crystal; system; theory; remark; result
ZrN(100)–monolayer ZrS3 interface; -; r²SCAN+rVV10 with HSE06 band edges; "the sheet didn't stay whole; this method failed a lab check: a barrier's change between two contacts, against spectra"; "Schottky barrier height for electrons 0.328 eV; Schottky barrier height for holes 1.696 eV"
K as an interstitial at the interface of SiO2 on 4H-SiC(0001); 1.74×10¹⁴ per cm²; HSE06; "a lone dopant may differ; an idealized interface; this method failed its lab check"; segregation energy from bulk 4H-SiC -11.66 eV
Ho(0001) (P6_3/mmc) on top of ZrSe2(0001) (P-3m1); -; r²SCAN+rVV10; this method failed a lab check: work of separation; work of separation 2.12 J/m2
Hf3AlN(010) (Cmcm) on top of Ca4As2O(001) (I4/mmm); -; r²SCAN+rVV10; this method failed a lab check: work of separation; work of separation 1.87 J/m2
PtGa2/CdSe(000-1) Schottky junction; -; r2SCAN; -; specific interface energy γi 0.38 J/m2
Co3Mg on amorphous HfSiO4; -; r2SCAN; a learned potential made the glass; "work function of the metal surface exposed by separating the interface 3.363 eV; rigid work of separation 1.551 J/m2"
ScPtSb(110) (F-43m) covered by MoO2(101) (P4_2/mnm); -; r²SCAN+rVV10 with HSE06 band edges; this method failed a lab check: a barrier's change between two metals on one substrate; "Schottky barrier height for electrons 0.94 eV; Schottky barrier height for holes -0.16 eV"
CuMnAs(001) (P4/nmm) on top of BeO(10-10) (P6_3mc); -; r²SCAN+rVV10; this method failed a lab check: work of separation; work of separation 1.04 J/m2
InAs(110) (F-43m)/CdS(110) (F-43m) heterostructure; -; r²SCAN+rVV10 with HSE06 band edges; -; "hole barrier from InAs into CdS 1.39 eV; electron barrier from CdS into InAs -0.43 eV"
YSi2(001) (I4_1/amd) on top of CaTe(100) (Fm-3m); -; r²SCAN+rVV10; this method failed a lab check: work of separation; work of separation 0.44 J/m2
Pm-3m TmIn3(110) on Pnma LaCrO3(100); -; r²SCAN+rVV10 with HSE06 band edges; "this method failed a lab check: a barrier's change between two metals on one substrate; 4f levels left out"; "Schottky barrier height for electrons 1.51 eV; Schottky barrier height for holes 2.90 eV"
Ti3AlC2(0001) (P6_3/mmc) on top of ScAlN2(010) (Pmc2_1) [wurtzite (10-10)]; -; r²SCAN+rVV10; this method failed a lab check: work of separation; work of separation 2.32 J/m2
Tc3Ru on amorphous Al2O3; -; r2SCAN; a learned potential made the glass; "work function of the metal surface exposed by separating the interface 4.247 eV; rigid work of separation 1.902 J/m2"
monolayer ZrSe3 on ZrTe2; -; r²SCAN+rVV10; -; "unrelaxed W_sep 0.261 J/m2; vertical distance between the monolayer and the surface 3.568 Å; work function Φ of the contact 5.020 eV; vacuum level with the sheet relative to that without it -0.035 eV"
R-3m Pt3Te4(0001) on P4/nmm LaCuOS(001); -; r²SCAN+rVV10 with HSE06 band edges; this method failed a lab check: a barrier's change between two metals on one substrate; "Schottky barrier height for electrons 2.26 eV; Schottky barrier height for holes 0.59 eV"
AlSb(110) (F-43m) on top of Ta2O5(100) (C2/c); -; r²SCAN+rVV10; -; "work of separation 0.58 J/m2; minimum interfacial distance 1.81 Å; interface dipole 0.22 eV"
CaF2(110) (Fm-3m)/LaTaO4(100) (P2_1/c) heterostructure; -; r²SCAN+rVV10 with HSE06 band edges; -; "hole barrier from CaF2 into LaTaO4 -2.48 eV; electron barrier from LaTaO4 into CaF2 2.02 eV"
P63/mmc Hf(10-10) on 6H SiC(10-10); -; r²SCAN+rVV10; -; "minimum interfacial distance 2.20 Å; interface dipole -1.09 eV"
Ti3O(0001) (P-31c) on top of SnSe2(0001) (P-3m1); -; r²SCAN+rVV10; -; "minimum interfacial distance 2.37 Å; interface dipole -0.79 eV"
WSi2(110)–monolayer HfS2 interface; -; r²SCAN+rVV10; -; "unrelaxed W_sep 0.839 J/m2; vertical distance between the monolayer and the surface 2.716 Å; work function Φ of the contact 4.328 eV; vacuum level with the sheet relative to that without it 0.723 eV"
Ga2AsP/amorphous Tb0.9Hf0.1O1.55 interface; -; r2SCAN; "a learned potential made the glass; this method failed its lab check"; "density of the dielectric 8.009 g/cm³; insulator's high-frequency relative permittivity ε∞ 3.880"
MgGeP2(101) (I-42d)/AgAlSe2(101) (I-42d) heterostructure, coincidence cell 3; -; r²SCAN+rVV10 with dielectric-dependent hybrid r²SCAN band edges; this method missed its lab check; "hole barrier from MgGeP2 into AgAlSe2 0.47 eV; electron barrier from AgAlSe2 into MgGeP2 -0.04 eV"
HfPd3/Si(110) Schottky junction; -; r²SCAN with HSE06 band edges; this method failed its lab check; "Schottky barrier height for electrons 0.50 eV; Schottky barrier height for holes 0.62 eV"
Pa-3 CoS2(100) on Cmc21 Cs2Se3(010); -; r²SCAN+rVV10; this method failed a lab check: work of separation; work of separation 0.40 J/m2
Fm-3m CoSi2(111) on Pmc21 ScAlN2(110) [wurtzite (10-10)]; -; r²SCAN+rVV10 with HSE06 band edges; this method failed a lab check: a barrier's change between two metals on one substrate; "Schottky barrier height for electrons 1.44 eV; Schottky barrier height for holes 2.77 eV"
YB12 on diamond(001); -; r²SCAN with HSE06 band edges; this method failed its lab check; "Schottky barrier height for electrons 4.50 eV; Schottky barrier height for holes 0.80 eV"
Ni3Se2(10-11) (R32) on top of InAs(110) (F-43m); -; r²SCAN+rVV10; this method failed a lab check: work of separation; work of separation 0.84 J/m2
Zn(0001) (P6_3/mmc) on top of Sn2S3(001) (Pnma); -; r²SCAN+rVV10; -; "minimum interfacial distance 2.40 Å; interface dipole -0.44 eV"
W2B/AlGaN2(000-1) Schottky junction; -; r²SCAN with HSE06 band edges; this method failed its lab check; "Schottky barrier height for electrons 1.33 eV; Schottky barrier height for holes 2.86 eV"
Hf/CdSe(10-10) Schottky junction; -; r²SCAN with HSE06 band edges; "this method failed a lab check: a barrier's change between two contacts on one III–V crystal; this method failed a lab check: a barrier's change between two nitrides or other such compounds on Si or Ge"; "Schottky barrier height for electrons 0.08 eV; Schottky barrier height for holes 1.33 eV"
AlSb/AlSb0.6875As0.3125 interface, strained to InAs (110); -; HSE06+SOC; -; "electron barrier from AlSb into AlSb0.6875As0.3125 -0.056 eV; hole barrier from AlSb into AlSb0.6875As0.3125 0.176 eV; theoretical band gap Eg of AlSb 1.362 eV; theoretical band gap Eg of AlSb0.6875As0.3125 1.482 eV"
ScCu on α-Ga2O3(0001); -; r2SCAN; -; specific interface energy γi -5.70 J/m2